Computed values

crystal  space group  case  functional  EA [eV]
AgGaO2  Pna21  (010) surface, 7.1 Å film  r2SCAN+rVV10+SOC  5.07